Computed values

HSE gives an iridium dopant on an arsenic site in α-diarsenic tritelluride [No. 12] (on the 4i site with 6 Te neighbours at a mean 2.87 Å) a nearest-neighbour Ir–Te distance, charge state 0 of 2.61 Å and an Ir displacement from the ideal lattice site, charge state 0 of 0.14 Å.

TASK gives a near-interface Si dangling bond (three N neighbours) with an extra F, Si$_{3}$N$_{4}$ on polar-face Al$_{0.25}$Ga$_{0.75}$N (1.0 Å into the amorphous Si3N4 from interface 2, the N face, (000-1), of Al0.25Ga0.75N against Si3N4) (remark: one site in one model; shallow levels aren't counted; a lower structure may be missing; the carrier is trapped on other atoms nearby) a stable charge state at the VBM of Al$_{0.25}$Ga$_{0.75}$N of 1 e and a thermodynamically stable charge state at E$_{F}$ = E$_{CBM}$ in Al$_{0.25}$Ga$_{0.75}$N of 0.00 e.